PBEsol+DMFT gives trigonal RuW$_3$C$_2$N$_2$ [P3m1] a long-time d-shell moment in the paramagnet (maximum over sites) of 0.200 μB, a maximum short-time (τ = 0) d-shell moment of 1.609 μB and a ratio of the quasiparticle effective mass to the band mass of 1.101.
PBEsol+DMFT predicts that trigonal SnVMoS$_6$ [P3m1] (pressurized to 1 GPa) has a long-time d-shell moment in the paramagnet (maximum over sites) of 0.731 μB, a maximum short-time (τ = 0) d-shell moment of 1.889 μB and a ratio of the quasiparticle effective mass to the band mass of 1.599.
PBEsol+DMFT predicts that Hf3Zr2RuN6 [P3m1] has a long-time d-shell moment in the paramagnet (maximum over sites) of 0.109 μB, a maximum short-time (τ = 0) d-shell moment of 1.541 μB and a ratio of the quasiparticle effective mass to the band mass of 1.061.
PBEsol+DMFT predicts that orthorhombic BaAg$_2$MnSe$_4$ [I222] (in the BaAg$_2$MnS$_4$ lattice) has a long-time d-shell moment in the paramagnet (maximum over sites) of 3.835 μB and a maximum short-time (τ = 0) d-shell moment of 3.994 μB.
PBEsol+DMFT predicts that trigonal AuNi$_2$InSn$_4$ [P$\bar{3}$m1] has a long-time d-shell moment in the paramagnet (maximum over sites) of 0.034 μB, a maximum short-time (τ = 0) d-shell moment of 0.945 μB and a ratio of the quasiparticle effective mass to the band mass of 1.093.
PBEsol+DMFT gives tetragonal Pt$_4$Ni$_5$ [I4/mmm] a long-time d-shell moment in the paramagnet (maximum over sites) of 0.352 μB, a maximum short-time (τ = 0) d-shell moment of 1.061 μB and a ratio of the quasiparticle effective mass to the band mass of 1.753.
PBEsol+DMFT gives trigonal Li$_{14}$MnCuO$_9$ [P3] (ε$_{biax}$ = +3% in the (0001) plane) a long-time d-shell moment in the paramagnet (maximum over sites) of 4.724 μB and a maximum short-time (τ = 0) d-shell moment of 4.751 μB.
PBEsol+DMFT predicts that FePd4Zn [P4/mmm] (+3.6% shear strain between [110] and [001]) (remark: not the ground state) has a long-time d-shell moment in the paramagnet (maximum over sites) of 2.870 μB and a maximum short-time (τ = 0) d-shell moment of 2.999 μB.
PBEsol+DMFT gives LiCoCl3 [Cmc21] a long-time d-shell moment in the paramagnet (maximum over sites) of 2.863 μB and a maximum short-time (τ = 0) d-shell moment of 2.887 μB.
PBEsol+DMFT predicts that tetragonal Mn$_2$PtPdNi$_2$ [P4/mmm] has a long-time d-shell moment in the paramagnet (maximum over sites) of 3.787 μB and a maximum short-time (τ = 0) d-shell moment of 3.898 μB.
PBEsol+DMFT gives tetragonal ZnMnSi [P4/nmm] (remark: not the ground state) a long-time d-shell moment in the paramagnet (maximum over sites) of 1.794 μB and a maximum short-time (τ = 0) d-shell moment of 2.500 μB.
PBEsol+DMFT predicts that trigonal TaNb$_6$WC$_4$ [P3m1] (ε$_{biax}$ = +1% in the (0001) plane) has a long-time d-shell moment in the paramagnet (maximum over sites) of 0.082 μB, a maximum short-time (τ = 0) d-shell moment of 1.687 μB and a ratio of the quasiparticle effective mass to the band mass of 1.066.
PBEsol+DMFT gives tetragonal Ni$_4$Mn$_3$Fe [I4/mmm] a long-time d-shell moment in the paramagnet (maximum over sites) of 3.444 μB and a maximum short-time (τ = 0) d-shell moment of 3.618 μB.
PBEsol+DMFT predicts that D019 Ti$_3$Al (ε$_{biax}$ = -1% in the (11$\bar{2}$0) plane) has a long-time d-shell moment in the paramagnet (maximum over sites) of 0.166 μB, a maximum short-time (τ = 0) d-shell moment of 1.671 μB and a ratio of the quasiparticle effective mass to the band mass of 1.217.
PBEsol+DMFT predicts that hexagonal Fe$_4$SnC$_2$Se [P$\bar{6}$m2] has a long-time d-shell moment in the paramagnet (maximum over sites) of 1.182 μB, a maximum short-time (τ = 0) d-shell moment of 2.077 μB and a ratio of the quasiparticle effective mass to the band mass of 2.197.
PBEsol+DMFT gives tetragonal CoNi$_6$Sb [P4/mmm] (+1% biaxial strain in (110), no Poisson relaxation) a long-time d-shell moment in the paramagnet (maximum over sites) of 1.567 μB and a maximum short-time (τ = 0) d-shell moment of 1.859 μB.
PBEsol+DMFT predicts that WFeRu6 [P4/mmm] (+2.25% shear strain between [001] and [110]) (remark: not the ground state) has a long-time d-shell moment in the paramagnet (maximum over sites) of 1.173 μB, a maximum short-time (τ = 0) d-shell moment of 2.160 μB and a ratio of the quasiparticle effective mass to the band mass of 1.622.
PBEsol+DMFT predicts that Ba2PtNi3 [R-3m] has a long-time d-shell moment in the paramagnet (maximum over sites) of 0.086 μB, a maximum short-time (τ = 0) d-shell moment of 0.928 μB and a ratio of the quasiparticle effective mass to the band mass of 1.405.
PBEsol+DMFT gives MnP-type PdSi (pressurized to 3 GPa) a long-time d-shell moment in the paramagnet (maximum over sites) of 0.000 μB, a maximum short-time (τ = 0) d-shell moment of 0.779 μB and a ratio of the quasiparticle effective mass to the band mass of 1.012.
PBEsol+DMFT predicts that orthorhombic W$_2$MoCo$_3$ [Pmm2] (pressurized to 3 GPa) has a long-time d-shell moment in the paramagnet (maximum over sites) of 0.356 μB, a maximum short-time (τ = 0) d-shell moment of 1.747 μB and a ratio of the quasiparticle effective mass to the band mass of 1.426.
PBEsol+DMFT predicts that H2Mn [I4/mmm] (at 10 GPa) (remark: not the ground state) has a long-time d-shell moment in the paramagnet (maximum over sites) of 1.117 μB, a maximum short-time (τ = 0) d-shell moment of 2.156 μB and a ratio of the quasiparticle effective mass to the band mass of 2.454.
PBEsol+DMFT gives rhombohedral Zn$_2$V$_3$MnO$_8$ [R$\bar{3}$m] (+1.5% biaxial strain in (0001), no Poisson relaxation) a long-time d-shell moment in the paramagnet (maximum over sites) of 4.660 μB and a maximum short-time (τ = 0) d-shell moment of 4.698 μB.
PBEsol+DMFT gives Ti2Rh2Co2ZnAl [Imma] a long-time d-shell moment in the paramagnet (maximum over sites) of 0.287 μB, a maximum short-time (τ = 0) d-shell moment of 1.579 μB and a ratio of the quasiparticle effective mass to the band mass of 1.414.
PBEsol+DMFT predicts that trigonal CoNi$_3$Ag$_2$ [P3m1] has a long-time d-shell moment in the paramagnet (maximum over sites) of 1.284 μB, a maximum short-time (τ = 0) d-shell moment of 1.770 μB and a ratio of the quasiparticle effective mass to the band mass of 2.852.